Relaxed structures from a DFT study of these cases:
- C on O's site with added F near the interface of amorphous SiO2 on amorphous InGaZnO4
- C on O's site near the interface of amorphous SiO2 on amorphous InGaZnO4

They can include metastable forms and reference structures, such as a clean host or a free molecule. Learned potentials proposed many of the starting structures, and made any amorphous part.

A periodic cell (CFGa20In20O149Si35Zn20, net moment 1 μB), relaxed in r2SCAN:
246
Lattice="11 0 0 0 11 0 0 0 26.3236" pbc="T T T"
O 6.9 4.541 0
O 4.787 10.289 0.018
Si 9.341 10.071 0.114
O 7.65 9.969 0.179
O 9.801 0.542 0.441
O 6.743 1.881 0.404
O 1.559 7.472 0.517
Zn 8.855 2.128 0.594
O 4.665 3.744 0.572
Zn 0.472 5.771 0.58
Ga 6.293 0.146 0.73
O 2.178 2.495 0.72
O 2.146 10.437 0.802
In 5.423 5.792 0.945
O 9.569 6.006 0.992
O 6.673 7.454 1.141
O 10.015 9.021 1.178
In 8.657 7.55 1.906
Ga 0.914 8.69 1.919
Zn 2.989 3.873 1.975
In 1.893 0.991 2.189
O 9.032 3.216 2.167
O 1.059 4.713 2.183
O 6.035 10.759 2.483
O 4.281 5.394 2.665
Zn 4.599 9.36 2.719
Ga 10.681 3.59 2.841
O 2.697 8.441 2.838
O 5.98 2.814 3.143
O 10.937 7.453 3.086
O 0.727 10.234 3.12
O 0.435 1.993 3.315
O 3.498 10.913 3.338
O 3.122 2.522 3.433
Zn 7.84 2.461 3.449
O 8.151 8.536 3.659
Ga 5.527 4.48 3.768
Zn 3.645 6.973 3.753
O 6.985 5.603 3.862
Zn 0.772 5.881 3.909
Zn 7.385 10.265 3.855
In 5.019 1.187 4.009
O 8.54 0.805 4.206
Ga 2.223 9.836 4.162
O 5.121 8.197 4.264
O 10.346 4.496 4.471
In 10.62 0.587 4.649
In 9.932 8.153 4.796
O 2.394 6.109 4.925
Zn 6.813 7.382 4.857
Ga 2.528 2.195 5.159
In 8.38 4.911 5.314
O 6.15 10.866 5.274
O 1.726 0.541 5.39
O 4.735 4.555 5.425
O 7.258 3.121 5.554
O 2.632 8.985 5.703
O 8.547 6.926 5.808
O 10.585 9.811 5.753
O 4.227 1.871 5.905
Zn 5.008 9.29 5.988
O 0.165 6.959 6.085
In 7.891 1.202 6.333
O 10.069 1.815 6.316
O 1.829 3.541 6.261
Zn 10.833 3.607 6.315
Ga 3.135 4.963 6.281
Ga 1.867 7.501 6.501
Ga 5.602 3.475 6.705
O 6.196 7.929 6.949
O 9.415 4.731 7.199
In 1.958 10.457 7.255
O 3.036 6.394 7.419
O 8.176 10.472 7.444
Ga 9.99 6.557 7.499
O 6.097 1.79 7.583
O 6.534 4.872 7.642
Zn 10.035 9.765 7.627
O 4.209 10.128 7.576
Ga 4.453 0.947 7.656
O 3.951 3.868 7.864
Ga 7.5 8.815 7.891
O 2.688 1.246 8.187
O 9.192 8.063 8.249
O 1.511 8.587 8.151
Zn 10.3 1.617 8.368
Ga 2.328 3.019 8.413
Zn 5.634 6.619 8.365
O 8.431 2.212 8.462
Ga 7.929 4.021 8.54
O 0.274 10.958 8.478
O 0.494 3.215 8.728
O 0.392 6.091 8.732
Ga 6.76 1.449 9.364
In 2.277 6.959 9.375
O 4.309 7.654 9.495
O 6.839 9.132 9.595
O 4.963 0.729 9.679
Ga 10.774 4.652 9.663
O 8.944 5.007 9.729
Zn 4.748 4.108 9.777
In 4.751 9.621 9.794
O 6.515 3.275 9.927
Zn 0.883 9.621 10
O 3.031 3.045 10.22
O 6.299 6.211 10.337
O 3.474 5.537 10.522
O 2.782 10.119 10.735
O 7.541 0.679 10.854
In 3.042 1.129 10.922
In 8.358 9.634 10.924
O 10.31 10.33 10.914
Ga 8.009 6.043 11.012
O 1.383 7.969 11.077
Ga 4.775 6.74 11.302
O 9.718 2.417 11.353
O 0.426 4.948 11.374
Zn 2.304 4.312 11.517
O 9.025 7.501 11.529
In 7.638 2.626 11.72
Ga 10.579 0.893 11.864
O 1.252 1.626 12.008
O 4.776 8.595 11.979
C 8.086 4.654 12.363
In 0.162 6.917 12.395
Zn 10.199 3.901 12.581
In 2.7 8.925 12.714
O 5.894 2.656 12.885
O 7.594 9.493 12.877
O 3.602 1.222 12.97
O 4.549 5.973 13.007
O 2.524 4.247 13.437
O 9.887 0.108 13.482
O 2.131 6.92 13.459
Zn 8.511 7.88 13.502
Ga 5.782 9.138 13.498
O 5.913 0.087 13.603
Si 5.055 1.463 13.63
F 7.457 4.98 13.572
O 10.181 5.593 13.74
O 10.364 8.405 13.725
O 1.339 10.145 13.716
Zn 7.886 0.228 13.8
Si 3.194 5.716 13.855
In 1.895 2.204 13.957
O 10.774 2.761 14.109
Si 10.817 9.899 14.156
O 6.696 7.629 14.332
O 8.117 2.115 14.463
O 4.135 9.194 14.52
In 6.411 3.452 14.984
O 4.892 2.09 15.1
Si 9.555 2.577 15.147
Si 9.787 5.519 15.303
O 3.491 5.685 15.464
O 8.654 6.648 15.611
O 9.147 4.064 15.7
Si 7.001 6.715 15.66
O 10.408 10.032 15.741
O 6.361 5.265 15.796
O 2.028 2.137 15.956
Si 4.091 9.736 16.062
O 0.116 5.725 16.171
O 9.923 1.563 16.342
O 5.479 10.541 16.311
O 2.808 10.655 16.365
O 7.975 10.855 16.537
Si 9.594 0.017 16.718
Si 3.651 5.174 16.987
O 6.554 7.558 16.963
Si 2.475 1.089 17.067
O 4.502 3.801 17.057
O 4.113 8.551 17.155
Si 6.56 0.219 17.272
O 6.345 1.847 17.368
O 2.17 4.946 17.627
Si 0.661 5.524 17.664
Si 5.211 7.6 17.865
O 3.784 1.479 17.975
Si 4.971 2.556 17.958
O 4.465 6.179 17.971
O 1.311 0.928 18.181
O 9.994 10.727 18.248
O 0.646 7.008 18.318
O 10.669 4.55 18.507
O 6.47 10.651 18.785
Si -0.001 0.711 19.067
O 10.141 2.067 19.301
O 5.745 8.158 19.301
O 5.38 3.088 19.432
O 2.657 8.128 19.659
Si 10.396 3.579 19.773
Si 1.21 7.404 19.763
Si 5.888 9.662 19.924
O 3.154 4.021 20.427
O 4.371 10.007 20.397
O 0.401 0.064 20.483
O 0.215 8.426 20.524
O 1.383 6.046 20.613
O 0.698 3.523 20.715
Si 4.73 3.855 20.685
O 9.151 4.112 20.689
O 5.297 5.363 20.881
Si 3.38 8.845 20.925
Si 1.818 4.584 21.113
O 6.773 9.782 21.261
Si 0.665 9.748 21.365
O 4.11 7.671 21.785
O 2.224 9.575 21.785
O 4.978 3.004 22.034
Si 5.065 6.406 22.098
Si 8.853 3.962 22.275
O 6.536 6.954 22.422
O 7.556 3.042 22.521
O 1.982 4.704 22.705
O 10.849 9.858 22.731
O 8.946 8.044 22.85
Si 6.782 10.362 22.794
O 6.099 0.828 22.876
Si 6.133 2.427 23.002
O 10.181 3.401 23.001
O 8.589 5.408 23.02
O 8.357 10.61 23.126
Si 7.905 6.882 23.232
O 4.428 5.561 23.357
Si 9.466 9.482 23.426
O 6.114 9.349 23.837
Si 2.974 5.051 23.916
O 5.806 2.885 24.522
Si 10.595 3.42 24.574
O 2.397 6.332 24.735
O 0.772 2.34 24.806
O 3.012 3.683 24.797
O 7.62 6.919 24.836
O 9.731 9.413 25.007
O 3.022 0.915 25.108
O 2.851 9.072 25.072
O 10.927 4.912 25.165
O 9.16 3.146 25.323
Si 2.277 2.356 25.427
In 8.726 5.244 25.637
In 6.207 8.446 25.646
Si 2.771 7.568 25.72
Si 3.182 10.467 25.882
Si 5.969 3.204 26.1
O 4.323 7.279 26.208

A periodic cell (CFGa20In20O149Si35Zn20, charge -1), relaxed in r2SCAN:
246
Lattice="11 0 0 0 11 0 0 0 26.3236" pbc="T T T"
O 4.771 10.289 0.001
Si 9.31 10.056 0.122
O 7.62 9.961 0.174
O 9.77 0.531 0.422
O 6.732 1.881 0.374
O 1.53 7.476 0.498
Zn 8.844 2.126 0.61
O 4.657 3.738 0.558
Zn 0.453 5.768 0.594
Ga 6.275 0.153 0.713
O 2.167 2.506 0.715
O 2.127 10.455 0.78
In 5.396 5.782 0.923
O 9.546 6.007 0.983
O 6.647 7.442 1.134
O 9.978 9.015 1.195
In 8.627 7.53 1.922
Ga 0.886 8.674 1.922
Zn 2.96 3.881 1.987
In 1.877 0.997 2.179
O 8.997 3.232 2.164
O 1.034 4.72 2.193
O 6.031 10.759 2.462
O 4.263 5.392 2.649
Zn 4.598 9.352 2.699
Ga 10.646 3.603 2.846
O 2.681 8.434 2.809
O 5.959 2.826 3.106
O 10.915 7.442 3.088
O 0.712 10.224 3.1
O 0.385 1.986 3.263
O 3.496 10.905 3.294
O 3.088 2.509 3.41
Zn 7.825 2.491 3.481
Zn 3.623 6.971 3.739
O 8.136 8.534 3.663
Ga 5.521 4.489 3.754
Zn 7.378 10.27 3.844
O 6.978 5.616 3.868
In 5.011 1.189 3.971
Zn 0.744 5.877 3.951
Ga 2.22 9.841 4.131
O 8.533 0.8 4.195
O 5.109 8.185 4.233
O 10.306 4.507 4.472
In 10.614 0.589 4.628
In 9.924 8.167 4.8
O 2.389 6.119 4.927
Zn 6.799 7.387 4.86
Ga 2.526 2.2 5.157
O 6.124 10.853 5.239
O 1.727 0.536 5.332
O 4.718 4.561 5.404
In 8.339 4.928 5.374
O 7.276 3.109 5.48
O 2.626 8.979 5.663
O 8.541 6.95 5.824
O 10.582 9.823 5.754
O 4.241 1.889 5.851
Zn 4.992 9.29 5.946
O 0.164 6.96 6.073
O 1.809 3.564 6.199
In 7.913 1.209 6.325
O 10.089 1.821 6.29
Zn 10.831 3.624 6.311
Ga 3.122 4.957 6.289
Ga 1.873 7.503 6.492
Ga 5.593 3.474 6.674
O 6.173 7.932 6.938
O 9.43 4.745 7.222
In 1.946 10.459 7.212
O 3.035 6.395 7.428
O 8.163 10.46 7.423
O 6.113 1.797 7.502
O 6.577 4.888 7.522
Ga 9.983 6.578 7.495
O 4.188 10.119 7.521
Ga 4.464 0.941 7.6
Zn 10.035 9.773 7.641
O 3.939 3.878 7.851
Ga 7.489 8.804 7.889
O 2.688 1.27 8.034
O 1.503 8.593 8.109
Zn 10.318 1.629 8.346
Zn 5.558 6.62 8.316
O 9.188 8.08 8.254
O 8.448 2.212 8.405
Ga 2.342 2.987 8.47
Ga 7.892 4.016 8.547
O 0.29 10.97 8.462
O 0.503 3.225 8.73
O 0.348 6.103 8.738
Ga 6.763 1.472 9.313
In 2.204 6.986 9.385
O 4.997 0.709 9.54
O 4.243 7.68 9.495
O 6.825 9.095 9.599
Ga 10.713 4.649 9.652
In 4.724 9.635 9.722
O 6.508 3.291 9.801
Zn 4.753 4.142 9.778
O 8.882 4.97 9.786
Zn 0.941 9.767 10.045
O 3.082 3.023 10.222
O 6.143 6.11 10.254
O 3.386 5.566 10.557
O 7.6 0.699 10.763
O 2.858 10.224 10.783
In 8.351 9.685 10.899
O 10.298 10.415 10.883
Ga 7.799 5.841 11.097
O 1.349 8.066 11.064
In 3.362 1.205 11.165
O 0.45 4.978 11.311
Ga 4.693 6.758 11.272
O 9.701 2.517 11.466
Zn 2.276 4.246 11.513
O 8.918 7.251 11.614
In 7.559 2.548 11.783
Ga 10.604 0.97 11.893
O 1.328 1.669 12.001
O 4.752 8.532 12.033
O 5.3 2.02 12.053
In 0.115 6.934 12.334
C 7.34 4.554 12.485
Zn 10.507 3.861 12.659
In 2.695 9.005 12.738
O 7.557 9.509 12.814
O 4.456 5.843 13.058
O 9.903 0.067 13.436
O 3.467 0.843 13.352
F 8.506 4.634 13.374
O 2.118 6.957 13.403
Si 4.994 1.406 13.54
O 2.425 4.214 13.453
Zn 8.453 7.863 13.465
Ga 5.757 9.178 13.536
O 10.315 8.397 13.657
O 5.936 0.096 13.797
Zn 7.911 0.21 13.83
O 10.597 5.532 13.813
O 1.314 10.114 13.792
Si 3.025 5.7 13.883
In 5.804 4.351 13.958
In 1.875 2.077 14.053
O 10.831 2.637 14.143
Si 10.777 9.865 14.148
O 8.192 2.08 14.192
O 6.671 7.734 14.395
O 5.056 2.575 14.625
O 4.092 9.169 14.552
Si 9.487 2.545 15.064
Si 9.883 5.484 15.26
O 8.682 6.607 15.401
O 3.384 5.672 15.475
O 6.324 5.336 15.644
Si 7.044 6.737 15.646
O 9.296 4.035 15.697
O 10.322 9.98 15.722
O 2.075 2.076 16.047
Si 4.053 9.696 16.097
O 9.801 1.526 16.291
O 0.072 5.852 16.271
O 5.377 10.591 16.336
O 2.753 10.555 16.506
O 7.906 10.785 16.516
Si 9.52 10.989 16.689
O 4.385 3.754 17.019
Si 3.614 5.158 17.002
O 6.69 7.493 17.039
O 4.201 8.477 17.143
Si 2.474 1.027 17.168
Si 6.516 0.211 17.265
O 6.31 1.815 17.368
O 2.144 5.023 17.697
Si 0.625 5.575 17.73
Si 4.966 2.563 17.916
O 4.524 6.123 17.947
Si 5.294 7.535 17.869
O 3.8 1.449 18.029
O 9.952 10.727 18.221
O 1.303 0.903 18.28
O 0.584 7.041 18.421
O 10.652 4.563 18.548
O 6.477 10.597 18.769
Si 10.937 0.693 19.078
O 10.098 2.063 19.305
O 5.756 8.109 19.328
O 5.384 3.155 19.378
O 2.635 8.135 19.703
Si 10.37 3.57 19.783
Si 1.199 7.399 19.844
Si 5.899 9.627 19.916
O 3.131 3.968 20.424
O 4.386 9.997 20.391
O 0.277 0.036 20.511
Si 4.718 3.867 20.647
O 0.216 8.397 20.648
O 0.67 3.501 20.73
O 9.132 4.111 20.706
O 1.404 6.027 20.659
O 5.225 5.395 20.867
Si 3.373 8.875 20.945
Si 1.809 4.545 21.121
O 6.783 9.761 21.257
Si 0.648 9.763 21.415
O 4.089 7.706 21.83
O 2.227 9.655 21.782
O 5.002 3.013 21.991
Si 5.035 6.422 22.099
Si 8.847 3.962 22.29
O 6.523 6.94 22.41
O 7.562 3.031 22.547
O 1.98 4.655 22.714
O 6.094 0.821 22.849
O 8.935 8.043 22.844
O 10.863 9.864 22.802
Si 6.779 10.354 22.783
Si 6.125 2.421 22.982
O 10.177 3.408 23.013
O 8.576 5.408 23.037
O 8.353 10.605 23.13
Si 7.888 6.885 23.228
O 4.415 5.567 23.36
Si 9.455 9.474 23.443
O 6.108 9.348 23.829
Si 2.961 5.053 23.915
O 5.769 2.868 24.499
Si 10.592 3.422 24.584
O 2.372 6.347 24.708
O 0.771 2.343 24.803
O 3.007 3.7 24.814
O 7.6 6.927 24.831
O 9.692 9.374 25.025
O 3.022 0.928 25.097
O 2.832 9.08 25.059
O 10.923 4.916 25.171
O 9.162 3.145 25.336
Si 2.275 2.366 25.427
In 8.713 5.246 25.625
In 6.186 8.445 25.642
Si 2.745 7.575 25.705
Si 3.166 10.477 25.87
Si 5.952 3.201 26.073
O 4.296 7.278 26.193
O 6.877 4.545 26.276

A periodic cell (CFGa20In20O149Si35Zn20, charge +3), relaxed in r2SCAN:
246
Lattice="11 0 0 0 11 0 0 0 26.3236" pbc="T T T"
O 4.755 10.23 0.118
Si 9.332 10.032 0.151
O 7.64 9.906 0.255
O 6.75 1.843 0.382
O 9.796 0.495 0.506
Zn 8.877 2.098 0.521
O 1.58 7.431 0.507
O 4.67 3.674 0.568
Zn 0.45 5.766 0.595
Ga 6.3 0.116 0.741
O 2.177 2.447 0.751
O 2.097 10.349 0.822
In 5.406 5.736 0.878
O 9.533 5.993 0.995
O 6.564 7.459 1.181
O 10.028 8.987 1.215
In 8.564 7.556 1.812
Ga 0.98 8.691 1.86
Zn 3.057 3.814 1.962
O 9.144 3.172 2.127
In 1.925 0.941 2.198
O 1.124 4.677 2.185
O 6.087 10.789 2.525
Zn 4.664 9.352 2.649
O 4.358 5.352 2.682
Ga 10.776 3.536 2.831
O 2.811 8.421 2.818
O 0.124 7.405 3.059
O 6.096 2.801 3.221
O 0.786 10.188 3.166
Zn 7.933 2.353 3.311
O 3.539 10.916 3.345
O 0.542 1.971 3.406
O 3.218 2.537 3.499
O 8.207 8.499 3.648
Zn 3.767 6.962 3.718
Ga 5.606 4.472 3.787
Zn 7.453 10.244 3.845
O 7.065 5.598 3.88
Zn 0.93 5.832 3.861
In 5.064 1.189 4.026
Ga 2.314 9.77 4.141
O 8.608 0.791 4.227
O 5.215 8.22 4.26
O 10.455 4.425 4.496
In 10.684 0.531 4.668
In 10.039 8.079 4.674
Zn 6.907 7.376 4.821
O 2.522 6.097 4.956
Ga 2.578 2.14 5.188
In 8.489 4.85 5.229
O 6.255 10.9 5.315
O 1.756 0.513 5.483
O 4.878 4.577 5.495
O 7.339 3.156 5.71
O 2.773 8.986 5.708
O 10.571 9.725 5.711
O 8.704 6.862 5.801
Zn 5.076 9.332 5.941
O 4.277 1.831 5.96
O 0.302 6.924 6.043
In 7.888 1.159 6.335
O 1.891 3.508 6.346
Zn 10.861 3.487 6.283
Ga 3.23 4.917 6.27
O 10.069 1.71 6.407
Ga 2.008 7.477 6.457
Ga 5.758 3.532 6.793
O 6.239 7.942 6.928
O 9.457 4.65 7.223
Ga 10.072 6.451 7.327
In 2.106 10.421 7.314
O 3.258 6.399 7.429
Zn 10.068 9.88 7.518
O 8.22 10.384 7.508
O 4.337 10.138 7.611
Ga 4.567 0.972 7.687
O 6.201 1.856 7.691
O 4.023 3.879 7.901
O 6.528 4.894 7.935
Zn 5.231 6.641 7.988
Ga 7.478 8.778 7.983
O 1.583 8.514 8.075
O 2.787 1.251 8.296
Zn 10.346 1.569 8.442
Ga 2.388 3.039 8.381
O 9.033 7.683 8.373
O 0.356 10.891 8.454
Ga 8.084 4.07 8.626
O 8.511 2.248 8.675
O 0.427 6.084 8.743
O 0.575 3.133 8.85
In 2.271 7.027 9.397
Ga 6.839 1.579 9.528
O 4.413 7.669 9.553
O 5.078 0.759 9.7
Ga 10.951 4.614 9.739
Zn 4.817 4.109 9.783
O 6.991 9.071 9.756
In 4.862 9.67 9.823
O 9.131 5.013 9.879
Ga 8.869 6.872 10.045
Zn 0.819 9.716 10.083
O 6.596 3.351 10.245
O 3.098 3.128 10.255
O 2.745 10.168 10.487
O 3.436 5.615 10.587
In 3.014 1.163 10.714
O 6.115 6.054 10.755
O 10.325 10.749 10.836
O 7.515 0.76 11.067
C 7.22 6.43 11.077
In 8.457 9.854 11.127
O 9.662 7.951 11.228
O 1.538 8.098 11.174
O 0.624 5.028 11.429
Ga 4.471 6.944 11.41
O 9.598 2.725 11.63
Zn 2.452 4.294 11.675
Ga 10.542 1.162 11.98
O 4.775 8.769 11.977
O 1.318 1.74 12.117
In 7.551 2.608 12.092
F 7.416 6.474 12.423
In 0.211 7.067 12.454
O 3.757 0.485 12.563
Zn 10.615 3.966 12.728
In 2.741 9.357 12.651
O 5.585 2.598 12.926
O 7.591 9.443 13.004
O 4.426 6.364 13.165
O 9.85 0.126 13.465
Si 4.848 1.222 13.492
O 2.816 4.424 13.592
O 10.06 5.636 13.614
Ga 5.702 9.184 13.606
O 1.947 7.117 13.681
O 10.382 8.501 13.834
O 5.936 0.103 13.882
O 1.313 10.399 13.86
Si 3.076 6.036 13.996
Zn 8.495 8.095 14.027
Zn 7.875 0.188 14.068
O 8.169 2.132 14.122
In 1.783 1.63 14.193
O 10.838 2.718 14.202
Si 10.78 10.01 14.244
O 3.966 9.282 14.52
In 4.793 3.873 14.563
O 3.944 1.924 14.669
O 6.471 7.858 14.658
O 6.359 5.082 14.878
Si 9.444 2.605 15.05
Si 9.66 5.52 15.189
O 8.45 6.613 15.408
Si 6.76 6.496 15.495
O 9.057 4.085 15.564
O 3.507 5.82 15.582
O 10.332 10.142 15.8
O 10.917 5.823 16.13
Si 3.979 9.6 16.134
O 1.61 1.777 16.177
O 9.637 1.636 16.318
O 5.322 10.455 16.384
O 7.837 10.833 16.413
O 2.701 10.425 16.652
Si 9.438 0.098 16.75
O 4.353 3.787 16.845
O 6.367 6.728 17.034
O 4.18 8.264 17
Si 3.432 5.16 17.085
Si 6.44 0.182 17.247
O 6.134 1.788 17.227
Si 2.286 0.874 17.302
O 1.925 4.813 17.497
Si 0.456 5.52 17.622
Si 4.843 2.552 17.872
Si 5.139 7.331 17.906
O 3.623 1.526 17.984
O 4.168 6.048 18.203
O 0.608 6.975 18.297
O 9.777 10.788 18.275
O 1.242 0.681 18.513
O 10.459 4.568 18.461
O 6.503 10.625 18.756
Si 10.795 0.662 19.215
O 5.792 8.098 19.174
O 10.029 2.082 19.305
O 5.291 3.215 19.263
O 2.621 8.121 19.592
Si 1.19 7.375 19.741
Si 10.286 3.602 19.758
Si 5.899 9.591 19.862
O 4.372 9.954 20.264
O 3.115 3.959 20.435
O 0.19 8.383 20.506
O 0.641 3.537 20.612
Si 4.706 3.872 20.625
O 1.409 6.028 20.591
O 0.002 0.003 20.66
O 9.095 4.151 20.726
O 5.234 5.391 20.828
Si 3.338 8.861 20.851
Si 1.774 4.547 21.093
O 6.744 9.681 21.225
Si 0.581 9.69 21.399
O 4.069 7.698 21.739
O 2.186 9.663 21.651
O 5.063 2.976 21.915
Si 4.99 6.405 22.07
Si 8.846 3.94 22.313
O 6.464 6.906 22.46
O 7.601 2.959 22.555
O 1.895 4.618 22.694
Si 6.799 10.309 22.746
O 6.113 0.776 22.798
O 10.905 9.637 22.844
O 8.894 7.963 22.885
Si 6.147 2.372 22.95
O 10.216 3.419 22.991
O 8.517 5.348 23.116
O 8.387 10.535 23.051
O 4.333 5.521 23.288
Si 7.829 6.834 23.274
Si 9.45 9.391 23.45
O 6.127 9.351 23.842
Si 2.9 5.004 23.884
O 5.766 2.812 24.476
Si 10.606 3.392 24.568
O 2.333 6.303 24.687
O 0.758 2.291 24.836
O 2.976 3.658 24.809
O 7.552 6.892 24.884
O 9.658 9.365 25.043
O 2.856 9.036 25.068
O 3.015 0.869 25.164
O 10.926 4.869 25.206
O 9.149 3.111 25.276
Si 2.266 2.319 25.445
In 8.725 5.209 25.612
In 6.159 8.421 25.631
Si 2.757 7.514 25.673
Si 3.16 10.411 25.908
Si 5.96 3.148 26.047
O 4.312 7.199 26.131
O 6.886 4.491 26.276

A periodic cell (CFGa20In20O149Si35Zn20, charge +1), relaxed in r2SCAN:
246
Lattice="11 0 0 0 11 0 0 0 26.3236" pbc="T T T"
O 6.877 4.523 0.001
Si 9.326 10.055 0.119
O 4.754 10.267 0.116
O 7.63 9.943 0.188
O 6.714 1.867 0.389
O 9.767 0.527 0.457
O 1.563 7.46 0.534
Zn 8.825 2.117 0.603
O 4.642 3.735 0.586
Zn 0.465 5.77 0.565
O 2.174 2.466 0.741
Ga 6.298 0.136 0.755
O 2.114 10.393 0.834
In 5.418 5.782 0.94
O 9.559 5.993 1.002
O 6.637 7.466 1.184
O 10.012 9.017 1.196
In 8.64 7.546 1.897
Ga 0.961 8.71 1.91
Zn 3.042 3.838 1.973
In 1.97 0.979 2.223
O 9.068 3.166 2.197
O 1.107 4.698 2.16
O 6.111 10.759 2.525
O 4.335 5.376 2.7
Zn 4.663 9.344 2.688
Ga 10.727 3.572 2.813
O 2.753 8.428 2.854
O 0.022 7.454 3.095
O 6.053 2.79 3.166
O 0.806 10.235 3.151
O 0.512 2.003 3.347
O 3.576 10.898 3.359
Zn 7.913 2.421 3.522
O 3.213 2.505 3.467
O 8.202 8.472 3.708
Ga 5.595 4.458 3.776
Zn 0.882 5.868 3.834
Zn 3.72 6.967 3.763
O 7.055 5.59 3.902
Zn 7.458 10.22 3.867
In 5.103 1.168 4.056
O 5.189 8.201 4.25
Ga 2.309 9.808 4.18
O 8.614 0.741 4.255
O 10.4 4.519 4.429
In 10.705 0.541 4.608
In 10.003 8.082 4.808
Zn 6.864 7.347 4.873
O 2.442 6.127 4.961
Ga 2.652 2.165 5.203
In 8.424 4.868 5.338
O 6.254 10.847 5.335
O 1.833 0.523 5.446
O 4.835 4.553 5.448
O 7.363 3.052 5.557
O 2.775 8.984 5.734
O 10.696 9.758 5.704
O 8.657 6.882 5.901
O 4.336 1.829 6.002
Zn 5.093 9.281 5.98
Zn 10.925 3.53 6.119
O 1.888 3.521 6.23
O 0.244 6.988 6.182
O 10.159 1.732 6.309
Ga 3.195 4.932 6.269
In 7.937 1.101 6.384
Ga 1.97 7.503 6.511
Ga 5.674 3.439 6.751
O 6.194 7.834 6.898
O 9.538 4.551 7.16
In 2.232 10.475 7.288
O 3.23 6.431 7.413
O 8.288 10.171 7.406
Ga 10.057 6.371 7.482
Zn 10.161 10.075 7.499
O 6.287 1.849 7.673
O 6.666 4.809 7.688
O 4.371 10.104 7.657
O 4.026 3.967 7.818
Ga 4.741 0.904 7.859
Ga 7.539 8.555 7.932
Zn 5.28 6.426 8.02
O 1.654 8.594 8.183
Zn 10.566 1.7 8.286
O 0.526 0.011 8.389
O 2.976 1.264 8.458
O 8.638 2.014 8.506
Ga 2.606 3.083 8.533
Ga 8.06 3.86 8.545
O 8.857 7.358 8.569
O 0.497 6.018 8.723
O 0.788 3.124 8.916
In 2.303 7 9.413
O 4.537 7.479 9.57
O 5.401 0.581 9.749
Ga 7.144 1.358 9.656
Ga 10.959 4.563 9.718
O 9.146 4.819 9.719
O 6.981 8.963 9.668
In 4.911 9.505 9.871
O 6.895 3.158 10.05
Zn 0.973 9.656 9.966
Ga 8.443 6.487 10.24
O 3.28 3.109 10.395
Zn 5.118 3.593 10.645
O 2.939 10.107 10.693
O 10.366 10.454 10.652
In 2.855 1.12 10.82
O 3.131 5.782 10.832
O 5.847 5.427 11.039
In 8.527 9.545 10.961
O 8.029 0.655 11.123
O 1.419 8.113 11.148
O 0.532 5.032 11.393
O 9.355 7.59 11.375
O 9.73 2.802 11.474
C 7.128 5.598 11.479
Ga 4.568 6.707 11.471
Ga 10.269 1.042 11.614
Zn 2.361 4.275 11.675
O 1.078 1.596 11.862
In 7.847 3.505 12.034
O 4.71 8.491 12.089
In 0.148 6.975 12.365
O 5.619 2.833 12.506
F 7.019 6.486 12.628
In 2.648 9.037 12.74
Zn 10.816 3.876 12.775
O 7.506 9.404 12.801
O 3.495 1.204 12.852
O 9.802 0.122 13.247
Zn 7.785 0.452 13.161
O 4.296 5.796 13.286
O 5.847 0.207 13.382
Si 4.979 1.574 13.415
Ga 5.734 9.247 13.549
O 2.164 4.329 13.594
O 10.071 5.581 13.624
O 1.976 7.082 13.617
Zn 8.457 7.974 13.679
O 10.344 8.487 13.683
O 1.256 10.342 13.764
In 1.645 1.553 13.941
O 8.129 2.3 13.891
Si 2.818 5.767 14.029
Si 10.681 10.012 14.075
O 10.79 2.634 14.219
In 5.151 4.191 14.468
O 3.995 9.365 14.474
O 6.556 8.024 14.726
O 4.833 2.259 14.858
Si 9.339 2.614 14.962
O 6.531 5.319 15.249
Si 9.692 5.529 15.201
O 9.041 4.101 15.544
O 8.625 6.763 15.461
O 3.304 5.676 15.599
O 10.246 10.179 15.629
Si 6.958 6.779 15.673
O 2.065 1.925 15.854
O -0.001 5.715 16.128
Si 4.018 9.718 16.08
O 9.442 1.613 16.215
O 5.31 10.662 16.26
O 2.701 10.482 16.608
O 7.798 10.696 16.62
Si 9.37 0.062 16.658
O 4.429 3.855 16.983
O 4.264 8.414 16.989
Si 2.414 1.019 17.113
Si 3.44 5.14 17.134
O 6.56 7.086 17.203
Si 6.416 0.22 17.28
O 6.265 1.839 17.369
O 1.959 4.817 17.685
Si 0.475 5.492 17.652
Si 4.927 2.591 17.906
Si 5.166 7.465 17.935
O 3.717 1.535 17.95
O 4.219 6.158 18.113
O 9.925 10.796 18.142
O 1.219 1.045 18.195
O 0.559 6.978 18.288
O 10.447 4.571 18.494
O 6.264 10.635 18.782
Si 10.89 0.744 19.032
O 10.009 2.077 19.306
O 5.629 8.138 19.335
O 5.293 3.177 19.368
O 2.548 8.127 19.639
Si 1.105 7.39 19.741
Si 10.264 3.59 19.774
Si 5.752 9.652 19.948
O 0.287 0.039 20.42
O 3.081 4.035 20.446
O 4.24 9.99 20.429
O 0.089 8.408 20.48
O 1.294 6.051 20.615
O 0.607 3.544 20.659
Si 4.665 3.88 20.668
O 9.056 4.121 20.733
O 5.233 5.386 20.873
Si 3.253 8.82 20.934
Si 1.728 4.585 21.11
Si 0.533 9.732 21.321
O 6.654 9.775 21.276
O 4 7.653 21.791
O 2.079 9.537 21.779
O 4.953 3.006 21.993
Si 4.977 6.403 22.105
Si 8.79 3.939 22.318
O 6.444 6.945 22.47
O 7.518 2.989 22.564
O 1.882 4.684 22.71
O 10.71 9.873 22.678
Si 6.662 10.344 22.815
O 5.992 0.817 22.893
O 8.862 8.018 22.872
Si 6.066 2.415 23.001
O 10.141 3.393 23.017
O 8.501 5.376 23.083
O 8.232 10.573 23.177
O 4.342 5.527 23.34
Si 7.822 6.86 23.264
Si 9.371 9.466 23.433
Si 2.894 5.022 23.91
O 5.978 9.344 23.863
O 5.732 2.888 24.519
Si 10.565 3.397 24.588
O 2.348 6.31 24.746
O 0.732 2.308 24.838
O 2.955 3.659 24.8
O 7.561 6.913 24.875
O 9.703 9.401 25.006
O 2.996 0.882 25.144
O 2.848 9.052 25.09
O 10.904 4.891 25.176
O 9.13 3.136 25.34
Si 2.243 2.326 25.444
In 8.706 5.235 25.639
Si 2.759 7.541 25.719
In 6.169 8.439 25.662
Si 3.162 10.438 25.916
Si 5.937 3.191 26.093
O 4.311 7.243 26.198
